MS2 run on Si2GeSn (P-4m2), -1% biaxial strain in the (001) plane finished: volume = 23.8 Å^3/atom